Computed values

Within MACE-MPA-0 (machine-learned potential), BiLaMg2O6 (space group No. 146) (ordering with R3 symmetry, 50% of pairs unlike) is found to have an atomic volume of 13.3 Å³/atom.
B20 cobalt monogermanide (biaxial ε_∥ = -1.2%, (001) plane) was studied in PET-OMat-S (machine-learned potential), where its atomic volume equals 12.3 Å³/atom.